Simulation summary

compound  space group  system  method  remark  result
bare Ru(0001)  -  reaction Ru(EtCp)2 → C14H17Ru* + H* (by C-H scission; Ru(EtCp)2 = bis(ethylcyclopentadienyl)ruthenium), 1.01 nm² cell  RPBE//r²SCAN+rVV10  r2SCAN+rVV10 missed its lab check on barriers; a higher saddle may lie on the way; crowded by its periodic images; the adsorbed molecule has a nearly broken bond  barrier height measured from the adsorbed state 0.57 eV
amorphous SiO2 film surface with an areal OH density of 4.1/nm²  -  reaction O-[C6H15Si]* + Hf(NMe2)4 → O-Hf(NMe2)3* + [C6H15Si]NMe2 (Hf(NMe2)4 = tetrakis(dimethylamido)hafnium) at a full inhibitor layer of butyl(dimethylamino)dimethylsilane (bound by SiMe2(nBu)(NMe2) + H* → SiC6H15* + C2H7N; 2.1 per nm²), slab cell with a surface area of 1.45 nm²  optB88-vdW//r²SCAN+rVV10  not checked against measurements; one patch of a glass that a learned potential made; the separated products may be too high; the slab has a lower form  overall energy change of reaction from isolated reactants to isolated products 0.45 eV
organosilicate glass (SiCOH) with 25% of the bridging O atoms replaced by CH2 (Si32C16O48H32 supercell)  -  one Ar atom, at the limiting constriction of one cell, ringed by 11 Si, 3 C and 8 O atoms, centre 0.89 Å from the nearest atom of the unperturbed matrix, nearest contact Ar–H at 2.37 Å, in the transition state  r²SCAN+rVV10  the glass is a bond-switching model  ω_harm of the guest (highest mode, fixed host) 220 cm-1; guest harm. vib. freq. (2nd highest, glass fixed) 170 cm-1
hydroxylated (001) surface of monoclinic HfO2 with 7.6 bridging OH groups per nm²  -  band of the O-H stretch of hydrogen-bonded OH bonded to two Hf (the lower in wavenumber of 2 such; one mode per cell) at the reacting site after the step O-H* + SiMe3(NMe2) → O-SiMe3* + HNMe2, A_cell = 1.1 nm²  PBEsol  such values missed their lab check in r2SCAN+rVV10; the product may have lower forms  vibrational frequency in the harmonic approximation 2922 cm-1
rs-GaN with 4.17 cation% Mg and 4.17 cation% Hf  -  σ = 0, single SQS configuration, Ga44Mg2Hf2N48  HSE06 on r²SCAN+rVV10 geometries  the same calculation in r2SCAN+rVV10 missed its lab check  total energy difference with respect to the wurtzite phase 820.3 meV per formula unit
amorphous InGaZnO4 of low density (5.53 g/cm³)  -  In atom (neighbours O at 2.03, 2.08, 2.18 and 2.23 Å; H at 1.94 Å; nearest metal In at 3.06 Å; 1.94 Å from the defect) at an O vacancy holding one H (charge +1; as H on metal; the missing O was bonded to 4 In; nearest metals In at 2.2 Å, In at 2.3 Å, In at 2.5 Å, In at 2.5 Å and Ga at 3.5 Å)  LAK on r²SCAN geometries  such values missed their lab check, which had only other elements; a learned potential made the glass  C_Q(¹¹⁵In) -235 MHz; asymmetry ηQ of the quadrupole coupling tensor 0.87
substrate-free ZrO2 film with a thickness of 12 cation layers, cut parallel to the (011) plane of the polar Pca21 crystal  -  polar axis [001], positive face: F⁻ added, negative face: O → F, 1 each per 38 Å²  one-shot HSE06 on r²SCAN+rVV10 orbitals and geometries  not checked against measurements; the k-mesh can miss a band edge  bulk-based EA of the positively polarized surface 3.68 eV; electron affinity of the P− face measured from the bulk EC 1.60 eV
gas-phase dissociative ionization e⁻ + Sn(tBu) → Sn + tBu⁺ + 2 e⁻  -  -  r²SCAN-D4//ωB97X-D3(BJ)  not checked against measurements; an atom's spin-orbit lowering may be too small  thermochemical threshold at 0 K 8.34 eV
the gas-phase dissociative electron attachment e⁻ + SnHMe3 → SnMe3⁻ + H  -  -  PBE0-D3(BJ)//ωB97X-D3(BJ)  not checked against measurements  thermochemical threshold at 0 K 1.65 eV
bixbyite In2O3  -  Cr_In, at the In site with 6 O neighbors (average distance 2.19 Å), spin moment 1 μB in the +2 charge state and 2 μB in the +1 charge state  r²SCAN  from an extrapolated curve; such values missed their lab check  reorganization energy in charge state +2, from the optimized geometry of charge state +1 0.83 eV; Huang–Rhys factor on the q = +2 potential energy surface, starting from the q = +1 structure 21
[Ce(H2PO4)(H2O)8]³⁺(aq)  -  tricapped trigonal prismatic, singlet, ligand bound by 1 phosphoryl O, protonated at phosphoryl O ×2; ligand, in any protonation state: phosphate  ωB97M-V/SMD//B3LYP-D4 with no outer waters  -  HOMO energy level (E_HOMO) -11.422 eV; ε_LUMO (orbital may be diffuse) -3.204 eV; ΔG_solv (implicit solvent) -1879.8 kJ/mol; total dipole moment (COM origin) 24.53 D
gaseous RhF  -  name: rhodium monofluoride  PBE0-D3(BJ)//ωB97X-D3(BJ)  the singlet is spin-contaminated, so the true gap may differ much  electronic energy difference (singlet minus triplet) 0.19 eV
beta-Si3N4  P63/m  N on Si's site, charge -1, C1 symmetry, local vibrational mode: the highest of 2 found about its light atoms, mainly a stretch of N-N  HSE06 at r²SCAN's lattice  the defect has a further local mode, which wasn't calculated; may lie within the host's longitudinal optical band  vibrational frequency in the harmonic approximation 1249 cm-1
hydroxyl-terminated α-Al2O3(0001) (15.3 μ-OH/nm²)  -  band of the O-H stretch of weakly hydrogen-bonded OH bonded to two Al (the higher in wavenumber of 2 such; 2 modes per cell) at the reacting site after the step O-H* + MoOCl4 → O-MoOCl3* + HCl, A_cell = 1.4 nm²  PBEsol  not checked against measurements; the product may have lower forms  IR intensity per cell with the field normal to the surface 160 km/mol
amorphous 10:1:1 indium-gallium-zinc oxide  -  O atom (bonded to 3 In; 2.59 Å from the defect) at an O vacancy (charge 0; the missing O was bonded to 3 In; nearest metals In at 1.8 Å, In at 1.8 Å, In at 3.0 Å, In at 3.2 Å and In at 3.5 Å)  HSE06 on r²SCAN geometries  such values missed their lab check; a learned potential made the glass  ¹⁷O C_Q 3.04 MHz
clean Ir(111)  -  surface Ir atom (bonded to 9 Ir, and to Cl and Ta of the adsorbate; 0.1 Å above the adsorbate-free surface's top heavy atom; one of 2 alike) beside the adsorbed product of the step TaCl5 → TaCl4* + Cl*, at a coverage of 0.98/nm²  r²SCAN on r²SCAN+rVV10 geometries  the product may have lower forms  net Bader charge of the iridium atom in the ground state -0.06 e; final-state partial charge on Ir from Bader analysis, including the charge of the core hole -0.20 e; range of initial-state Ir 4f7/2 core-level shifts among like atoms (max − min) 0.05 eV
NH on P's site in free-standing monolayer phosphorene  -  -  HSE06  not checked against measurements  formation energy when neutral (from N2 gas, H2 gas and black P) 1.05 eV; formation energy when neutral (with P from the monolayer itself and the rest from the elements) 1.06 eV
clean W(110)  -  tetrakis(tert-butoxo)hafnium adsorbed on a full inhibitor layer of (dimethylamino)trimethylsilane (bound by SiMe3(NMe2) → SiC5H14N* + ½ H2; 2.0 per nm²), surface cell area 1.48 nm², p = 10 Pa  transition-state theory on rev-vdW-DF2//r²SCAN+rVV10  not checked against measurements; with estimated vibrations  log10 θ_mol,eq (fractional, non-reactive) at 250 °C -11.8
first TS of Si-N bond scission by H2SO4 in aqueous solution (Si(NHSiH3)3-NH2 cluster model of silicon nitride)  -  3 further explicit waters, etchant at 1 mol/L, its parts already together, associative path; at this point: Si-O forms and H transfer  ωB97M-V/SMD//B3LYP-D4  -  Wiberg index of the scissile Si–N bond to the leaving group 0.45; charge of the central Si in Knizia's intrinsic atomic orbital scheme 1.71 e; leaving-nitrogen IAO charge -0.76 e; Wiberg bond order of the Si–O bond being formed 0.31
Ti + Co system (two neutral atoms in free space)  -  lowest state found, φ defined by V(r) = (Z_1Z_2e²/4πε_0r)φ(r)  scalar-relativistic r²SCAN  not checked against measurements  screening function Φ(R = 0.2 Å) 0.257; screening function Φ(R = 0.25 Å) 0.196; screening function Φ(R = 0.3 Å) 0.150; screening function Φ(R = 0.35 Å) 0.118; screening function Φ(R = 0.4 Å) 0.0952; screening function Φ(R = 0.45 Å) 0.0781
gaseous MoOCl(OMe)  -  name: chloro(methoxo)oxomolybdenum  ωB97M-V//ωB97X-D3(BJ)  -  spin multiplicity of the ground state 3
gaseous Rh(allyl)3  -  name: tris(allyl)rhodium  binary-encounter-Bethe (BEB) theory on Hartree-Fock orbitals with an ωB97M-V threshold  not checked against measurements; Hartree-Fock's electronic state may differ from DFT's  50 eV total electron ionisation (EI) cross-section 26.0 Å²; 70 eV total electron ionisation (EI) cross-section 27.6 Å²; 100 eV total electron ionisation (EI) cross-section 26.9 Å²; 200 eV total electron ionisation (EI) cross-section 21.5 Å²; 500 eV total electron ionisation (EI) cross-section 12.7 Å²; 1000 eV total electron ionisation (EI) cross-section 7.71 Å²
H-transfer step from adsorbed SiH2F to the Mo(110) surface, SiH2F* → SiHF* + H*  -  -  r²SCAN+rVV10//rev-vdW-DF2  not checked against measurements  ΔEr (each adsorbed species calculated separately) -0.41 eV
Hf  P63/mmc, No. 194  Cu in solid solution  PBEsol on r²SCAN geometries  the same calculation in r2SCAN missed its lab check; this route is in doubt  activation energy for interstitial diffusion at equilibrium, referenced to the most stable site 2.07 eV
stepped Si(001)-(2×1) with nonrebonded SB steps, H-terminated except at the reaction site  -  reaction SiCl4(g) → SiCl3* + Cl* (dissociative adsorption) at two neighbouring atoms of a step's edge (bare Si and bare Si), lateral cell area of 4.73 nm²  transition-state theory on rev-vdW-DF2//r²SCAN+rVV10  r2SCAN+rVV10 missed its lab check on barriers; a spin crossing wasn't calculated  base-10 logarithm of the per-site rate (s⁻¹, per free site) of barrier crossing from the gas at 1 Torr and 400 °C -0.7; base-10 logarithm of the per-site rate (s⁻¹, per free site) of barrier crossing from the gas at 1 Torr and 600 °C 0.0; base-10 logarithm of the per-site rate (s⁻¹, per free site) of barrier crossing from the gas at 1 Torr and 800 °C 0.4; base-10 logarithm of the per-site rate (s⁻¹, per free site) of barrier crossing from the gas at 1 Torr and 1000 °C 0.8; log10 of the rate coefficient in s⁻¹ for crossing the barrier out of the adsorbed state at 400 °C 7.6; log10 of the rate coefficient in s⁻¹ for crossing the barrier out of the adsorbed state at 600 °C 8.7
wurtzite-type ZnO with cadmium substituted on 25% of the cation sites  -  (0001) film, -2% biaxial strain, one Zn36Cd12O48 SQS  LDA  not checked against measurements; the gap is narrow, which makes responses unsure  open-circuit longitudinal sound velocity along the c axis 6.30 km s⁻¹
polar Pca2₁ HfO2 containing Al on 6.25% of cation sites together with compensating O-site vacancies on 1.56% of O sites  -  one Hf30Al2O63 quasi-random supercell as a single-domain (001) film, equibiaxial strain of 0%, Voigt axes set with 1 on the long axis and 3 on the polarization vector counted from the fluorite structure  r²SCAN  not checked against measurements  d33,eff of a clamped film along the film normal -3.02 pm/V
AlN(10-10) with NH2 on every surface Al and H on every surface N, one per atom  -  reaction N-H* + AlBr3 → N-AlBr2* + HBr (first ligand exchange), lateral cell area of 0.93 nm²  transition-state theory on RPBE//r²SCAN+rVV10  r2SCAN+rVV10 missed its lab check on barriers; the products lie above the transition state  log10 of the rate coefficient in s⁻¹ for crossing the barrier out of the adsorbed state at 100 °C 5.5; log10 of the rate coefficient in s⁻¹ for crossing the barrier out of the adsorbed state at 200 °C 6.9; log10 of the rate coefficient in s⁻¹ for crossing the barrier out of the adsorbed state at 300 °C 7.7; log10 of the rate coefficient in s⁻¹ for crossing the barrier out of the adsorbed state at 400 °C 8.3
cyclo[C(CH2CH3)(SiH2)CHCHCHCH] adsorbate on the Ni-terminated δ-Ni2Si(100) facet (axes b < a < c)  -  -  rev-vdW-DF2  -  silicon–hydrogen bond length in the adsorbate 1.66 Å
tetragonal (P42/nmc) HfO2 with La on 12.5% of the cation sites and Nb on 12.5% of the cation sites  -  stress-free, one quasi-random Hf24La4Nb4O64 cell  PBEsol  not checked against measurements; the tetragonal cell is distorted, and is tetragonal only on average  mean optical dielectric constant 5.32
Al1 Pt1  P213, No. 198  Cl_i  r²SCAN  not checked against measurements; a host atom left its site as it relaxed; may not be converged with the cell's size  relative formation energy of Cl (most stable site = 0) under extreme Pt-rich conditions, at which a native defect forms at no energy cost 3.05 eV; relative formation energy of Cl (most stable site = 0) under extreme Al-rich conditions, at which a native defect forms at no energy cost 4.07 eV; formation energy relative to the most stable Cl site, at the midpoint of the chemical potential range 3.08 eV
bare wurtzite ZnO(10-10)  -  ordered monolayer of the phosphonic acid C12H27O3P (R-PO(OH)2 → RPO3H* + H*, R = dodecyl, H* on a surface anion)  optB88-vdW on rev-vdW-DF2 geometries  not checked against measurements; a small difference, which magnifies errors; at one density or more, a proton has passed between the heads, so the equation gives their average form; at one density or more, protons moved, so the layer isn't quite the equation's product  incremental reaction energy per added molecule (2.98 → 3.98 nm⁻², negative if exothermic) -4.0 eV